Computed values

At the PBEsol level, BaIn2Te4 in P4/nbm shows a second-order elastic constant C13 of 13.11 GPa, a second-order elastic constant C33 of 53.55 GPa, a second-order elastic constant C44 of 12.18 GPa, a Voigt-Reuss-Hill Poisson ratio ν_VRH of 0.261, a longitudinal sound speed in the polycrystalline material of 2.640 km s⁻¹ and a polycrystalline shear wave velocity of 1.502 km s⁻¹.

According to PBEsol, Ni2Pt3Co2Fe in P4mm, tetragonal has a second-order elastic constant C13 of 214.8 GPa, a second-order elastic constant C33 of 278.9 GPa, a second-order elastic constant C44 of 126.3 GPa, a maximum atom-resolved spin moment of 2.744 μB, a Voigt-Reuss-Hill Poisson ratio ν_VRH of 0.333 and a longitudinal sound speed in the polycrystalline material of 4.988 km s⁻¹.

According to PBEsol, V2MnRu3 in P4/mmm (remark: not the ground state) has a second-order elastic constant C13 of 172.0 GPa, a second-order elastic constant C33 of 342.8 GPa, a second-order elastic constant C44 of 111.7 GPa, a maximum atom-resolved spin moment of 3.410 μB, a Voigt-Reuss-Hill Poisson ratio ν_VRH of 0.309 and a longitudinal sound speed in the polycrystalline material of 6.307 km s⁻¹.

According to PBEsol, MgAg2TiS4 in I-4 has a second-order elastic constant C13 of 59.53 GPa, a second-order elastic constant C33 of 75.28 GPa, a second-order elastic constant C44 of 14.22 GPa, a Voigt-Reuss-Hill Poisson ratio ν_VRH of 0.413, a longitudinal sound speed in the polycrystalline material of 4.542 km s⁻¹ and a polycrystalline shear wave velocity of 1.745 km s⁻¹.

At the PBEsol level, CsTl2NbTe4 in I-42m shows a second-order elastic constant C13 of 6.96 GPa, a second-order elastic constant C33 of 22.97 GPa, a second-order elastic constant C44 of 3.58 GPa, a Voigt-Reuss-Hill Poisson ratio ν_VRH of 0.338, a longitudinal sound speed in the polycrystalline material of 1.966 km s⁻¹ and a polycrystalline shear wave velocity of 0.972 km s⁻¹.

At the PBEsol level, Fe4Al3Si in P4/mmm shows a second-order elastic constant C13 of 145.7 GPa, a second-order elastic constant C33 of 314.4 GPa, a second-order elastic constant C44 of 155.2 GPa, a maximum atom-resolved spin moment of 0.708 μB, a Voigt-Reuss-Hill Poisson ratio ν_VRH of 0.252 and a longitudinal sound speed in the polycrystalline material of 7.725 km s⁻¹.

According to PBEsol, NaSrLaF6 in P3 has a second-order elastic constant C13 of 48.81 GPa, a second-order elastic constant C33 of 136.0 GPa, a second-order elastic constant C44 of 40.29 GPa and a Voigt-Reuss-Hill Poisson ratio ν_VRH of 0.280.

According to PBEsol, Cd2RbCsP2 in P-3m1, trigonal has a second-order elastic constant C13 of 9.91 GPa, a second-order elastic constant C33 of 40.38 GPa, a second-order elastic constant C44 of 13.73 GPa, a Voigt-Reuss-Hill Poisson ratio ν_VRH of 0.238, a longitudinal sound speed in the polycrystalline material of 3.595 km s⁻¹ and a polycrystalline shear wave velocity of 2.106 km s⁻¹.

At the PBEsol level, Al3RhS6 in R-3, rhombohedral shows a second-order elastic constant C13 of 51.44 GPa, a second-order elastic constant C33 of 119.5 GPa, a second-order elastic constant C44 of 50.12 GPa, a Voigt-Reuss-Hill Poisson ratio ν_VRH of 0.246, a longitudinal sound speed in the polycrystalline material of 6.440 km s⁻¹ and a polycrystalline shear wave velocity of 3.738 km s⁻¹.

According to PBEsol, Cu5Ni4 in I4/mmm, tetragonal has a second-order elastic constant C13 of 167.4 GPa, a second-order elastic constant C33 of 247.3 GPa, a second-order elastic constant C44 of 114.1 GPa, a maximum atom-resolved spin moment of 0.123 μB, a Voigt-Reuss-Hill Poisson ratio ν_VRH of 0.330 and a longitudinal sound speed in the polycrystalline material of 5.595 km s⁻¹.

According to PBEsol, InCo8 in I4/mmm, tetragonal has a second-order elastic constant C13 of 162.4 GPa, a second-order elastic constant C33 of 281.7 GPa, a second-order elastic constant C44 of 130.8 GPa, a maximum atom-resolved spin moment of 1.555 μB, a Voigt-Reuss-Hill Poisson ratio ν_VRH of 0.307 and a longitudinal sound speed in the polycrystalline material of 5.811 km s⁻¹.

At the PBEsol level, RaLi2GeSe4 in I-42m, tetragonal shows a second-order elastic constant C13 of 24.49 GPa, a second-order elastic constant C33 of 45.59 GPa, a second-order elastic constant C44 of 15.82 GPa, a Voigt-Reuss-Hill Poisson ratio ν_VRH of 0.295, a longitudinal sound speed in the polycrystalline material of 3.419 km s⁻¹ and a polycrystalline shear wave velocity of 1.845 km s⁻¹.

According to PBEsol, Au2MgCa in R-3m, rhombohedral has a second-order elastic constant C13 of 34.77 GPa, a second-order elastic constant C33 of 34.29 GPa, a second-order elastic constant C44 of 27.34 GPa, a Voigt-Reuss-Hill Poisson ratio ν_VRH of 0.284, a longitudinal sound speed in the polycrystalline material of 2.923 km s⁻¹ and a polycrystalline shear wave velocity of 1.606 km s⁻¹.

According to PBEsol, GaCa2Sr in P4/mmm, tetragonal has a second-order elastic constant C13 of 16.07 GPa, a second-order elastic constant C33 of 33.53 GPa, a second-order elastic constant C44 of 14.86 GPa, a Voigt-Reuss-Hill Poisson ratio ν_VRH of 0.243, a longitudinal sound speed in the polycrystalline material of 3.780 km s⁻¹ and a polycrystalline shear wave velocity of 2.201 km s⁻¹.

At the PBEsol level, Zn2CdMg2Te5 in I-4m2, tetragonal shows a second-order elastic constant C13 of 35.38 GPa, a second-order elastic constant C33 of 57.06 GPa, a second-order elastic constant C44 of 20.32 GPa, a Voigt-Reuss-Hill Poisson ratio ν_VRH of 0.334, a longitudinal sound speed in the polycrystalline material of 3.576 km s⁻¹ and a polycrystalline shear wave velocity of 1.785 km s⁻¹.

At the r2SCAN level, TaVSi in P-62m shows a second-order elastic constant C13 of 145.9 GPa, a second-order elastic constant C33 of 304.1 GPa, a second-order elastic constant C44 of 153.8 GPa, a maximum atom-resolved spin moment of 1.244 μB, a Voigt-Reuss-Hill Poisson ratio ν_VRH of 0.247 and a longitudinal sound speed in the polycrystalline material of 6.186 km s⁻¹.

At the PBEsol level, Ga2Ti2Y in I4/mmm, tetragonal shows a second-order elastic constant C13 of 69.33 GPa, a second-order elastic constant C33 of 188.9 GPa, a second-order elastic constant C44 of 71.76 GPa, a maximum atom-resolved spin moment of 0.508 μB and a Voigt-Reuss-Hill Poisson ratio ν_VRH of 0.289.

At the PBEsol level, YNiP2 in I-4m2 shows a second-order elastic constant C13 of 84.86 GPa, a second-order elastic constant C33 of 229.7 GPa, a second-order elastic constant C44 of 104.1 GPa, a Voigt-Reuss-Hill Poisson ratio ν_VRH of 0.233, a longitudinal sound speed in the polycrystalline material of 6.805 km s⁻¹ and a polycrystalline shear wave velocity of 4.015 km s⁻¹.

According to PBEsol, Fe3B2 in P4/mbm, tetragonal has a second-order elastic constant C13 of 202.2 GPa, a second-order elastic constant C33 of 335.4 GPa, a second-order elastic constant C44 of 203.8 GPa, a maximum atom-resolved spin moment of 1.832 μB, a Voigt-Reuss-Hill Poisson ratio ν_VRH of 0.271 and a longitudinal sound speed in the polycrystalline material of 7.695 km s⁻¹.

According to PBEsol, CdLiCsTe2 in I-4m2, tetragonal has a second-order elastic constant C13 of 12.27 GPa, a second-order elastic constant C33 of 29.53 GPa, a second-order elastic constant C44 of 11.49 GPa, a Voigt-Reuss-Hill Poisson ratio ν_VRH of 0.247, a longitudinal sound speed in the polycrystalline material of 2.671 km s⁻¹ and a polycrystalline shear wave velocity of 1.549 km s⁻¹.

According to PBEsol, NbPt2 in I4/mmm has a second-order elastic constant C13 of 177.2 GPa, a second-order elastic constant C33 of 489.1 GPa, a second-order elastic constant C44 of 97.63 GPa and a Voigt-Reuss-Hill Poisson ratio ν_VRH of 0.377.

At the PBEsol level, NiCo3Rh2 in P3m1, trigonal shows a second-order elastic constant C13 of 143.7 GPa, a second-order elastic constant C33 of 436.2 GPa, a second-order elastic constant C44 of 96.21 GPa, a maximum atom-resolved spin moment of 1.784 μB, a Voigt-Reuss-Hill Poisson ratio ν_VRH of 0.296 and a longitudinal sound speed in the polycrystalline material of 6.201 km s⁻¹.

At the PBEsol level, AgCd2GaS4 in I-42m shows a second-order elastic constant C13 of 58.24 GPa, a second-order elastic constant C33 of 79.05 GPa, a second-order elastic constant C44 of 26.99 GPa, a Voigt-Reuss-Hill Poisson ratio ν_VRH of 0.365, a longitudinal sound speed in the polycrystalline material of 4.370 km s⁻¹ and a polycrystalline shear wave velocity of 2.013 km s⁻¹.

At the r²SCAN+D3(BJ) level, IrLi2Br6 in P-31m, trigonal shows a second-order elastic constant C13 of 6.01 GPa, a second-order elastic constant C33 of 27.18 GPa, a second-order elastic constant C44 of 3.34 GPa, a maximum atom-resolved spin moment of 0.487 μB and a Voigt-Reuss-Hill Poisson ratio ν_VRH of 0.317.